Computed values

| crystal | space group | system | functional | remark | result |
|---|---|---|---|---|---|
| Au8Ag3In2 | Cmmm | (110) surface plane, 21.0 Å thin film | hybrid DFT (HSE06) | doubtful: it includes the strain energy of another functional's geometry | surface energy per unit area 0.73 J m-2 |
| Pt3TeS4Se | - | V_S× defect (site 2 of 2) in a sheet, 36-atom host supercell, chemical potentials taken from the elemental phases | rev-vdW-DF2 | doubtful: it includes the strain energy of another functional's geometry | E_form 1.91 eV |
| Y3Pd2 | P4/mbm | (100) surface, 15.4 Å film | DFT (r2SCAN) | - | average nearest-neighbour interatomic distance 2.878 angstrom; slab thickness between the outermost nuclei 13.84 angstrom; minimum interatomic distance 2.779 angstrom |
| InAl2NAs2 | Cm | O_N defect, 1 in every 6 substituted | r2SCAN+rVV10 | - | substitutional energy -2.69 eV |
| Ag7In6 | R-3m | (10-11) surface plane, 9.6 Å thin film | DFT (PBEsol) | - | density of states within about 0.2 eV of the Fermi energy 0.345 states/eV per atom |
| ordered Pt2AgSe1.5S1.5 | P3m1 | - | TPSS | doubtful: it includes the strain energy of another functional's geometry | formation energy from the elements -0.22 eV per atom |
| SrLaCoH6 | F-43m | V_Co× defect, 36-atom host supercell, chemical potentials taken from the elemental phases | rev-vdW-DF2 | doubtful: it includes the strain energy of another functional's geometry | E_form 0.82 eV |
| Pd8AuIn2 | Immm | (010) surface plane, 10.6 Å thin film | DFT (r2SCAN) | - | E_vac − EF 4.91 eV |
| TlNiGaF6 | P312 | - | DFT (r2SCAN) | - | maximum local spin moment 1.756 μB |
| Ti2Rh6B | Fm-3m | (111) surface plane, 13.5 Å thin film | r2SCAN+rVV10 | - | E_vac − EF 5.31 eV |
| α-GaF3 | - | (10-10) surface plane, 4.3 Å thin film | HISS | doubtful: the cells may differ in a second way, such as a distortion that only some of them made, so their differences needn't come from the stated change | ionization potential (IP) 12.66 eV |
| Ga4Al2BP7 | R3m | B_P× defect (site 1 of 7), periodic cell with 56 atoms | DFT (r2SCAN) | doubtful: the result may have an error that comes from the set-up or the analysis | average nearest-neighbor outward relaxation at the defect site -0.155 angstrom |
| V2W3N5 | Cm | Vac_V× defect (site 1 of 2), periodic cell with 30 atoms | DFT (r2SCAN) | - | average nearest-neighbor outward relaxation at the defect site 0.076 angstrom; maximum atomic displacement in the host lattice 0.098 angstrom |
| TaTi3C4 | Cmmm | Sc substituting for Ti (site 1 of 2), 1 in 12 | DFT (r2SCAN) | - | substitutional energy 0.66 eV |
| TeSe2 | - | two-dimensional crystal | DFT-LDA | - | electron affinity 5.43 eV |
| Sn4Si4C5Ge3 | P1 | neutral Si vacancy (site 1 of 4), 32-atom cell, from the pure elements | PET-MAD-S 1.6 (machine-learned potential) | - | E_form -0.50 eV |
| CsHgTlCl6 | P312 | - | GAM | - | average electronic part of the relative permittivity 2.956; directionally averaged long-wavelength refractive index 1.719 |
| chalcopyrite ZnSnAs2 | I-42d | Zr substituting for Sn, 1 in 8 | hybrid DFT (HSE06) | doubtful: it includes the strain energy of another functional's geometry | substitutional energy -0.57 eV |
| BaRhAl6 | P4/mmm | Tl substituting for Al (next to 5 Al), 1 in 24 | DFT-LDA | doubtful: it includes the strain energy of another functional's geometry | substitutional energy 0.03 eV |
| trigonal Li2ZrF6 | - | (10-11) surface plane, 6.3 Å thin film | PET-OMat-S (machine-learned potential) | - | surface energy per unit area 0.29 J m-2 |
| Rh3GeBi2 | Cmc21 | (010) surface, 10.1 Å film | hybrid DFT (HSE06) | doubtful: it includes the strain energy of another functional's geometry | surface energy per unit area 0.95 J m-2 |
| ScBi2SbTe6 | Pm | As_Te defect (site 1 of 6), 1 in every 24 substituted | r2SCAN+D3(BJ) | doubtful | substitutional energy 1.11 eV |
| CaScNi2Al4 | Amm2 | (010) surface, 6.0 Å film | DFT (r2SCAN) | - | E_vac − EF 3.84 eV |
| Cu2CdIn2Se5 | Cm | - | hybrid DFT (HSE06) | - | calculated VBM–CBM gap 0.58 eV |
| Cu4Zn8Sn | C2/m | neutral Sn-on-Cu antisite, 26-atom cell, from the pure elements | DFT (r2SCAN) | - | E_form 1.89 eV |
| MgAg4Al2 | R-3m | (0001) surface plane, 20.8 Å thin film | hybrid DFT (HSE06) | - | calculated VBM–CBM gap 0.00 eV |
| Al2MnWO8 | Cmmm | (100) surface plane, 9.3 Å thin film | HISS | doubtful: the result may owe much to the strain of another method's geometry | electron affinity 6.51 eV |
| TaNi4Ga | C2/m | (010) surface plane, 3.9 Å thin film | r2SCAN+rVV10 | doubtful: it includes the strain energy of another functional's geometry | surface energy per unit area 2.98 J m-2 |
| V5GaAl2 | I4/mmm | (100) surface plane, 9.1 Å thin film | DFT (r2SCAN) | - | density of states within about 0.2 eV of the Fermi energy 0.812 states/eV per atom |
| Cd5Zn2Se3Te4 | P1 | V_Te× defect (site 1 of 4), periodic cell with 28 atoms | HSEsol | - | calculated maximum bandgap in the neighbourhood of the Fermi energy 1.724 eV; calculated E_gap (HOMO-LUMO) 1.724 eV |
| Ca3MgAg2Tl6Al3 | F222 | - | SOGGA11 | - | density of states within about 0.4 eV of the Fermi energy 0.307 states/eV per atom |
| VMoTaO6 | P-421m | - | hybrid DFT (HSE06) | doubtful: it includes the strain energy of another functional's geometry | formation energy from the elements -2.42 eV per atom |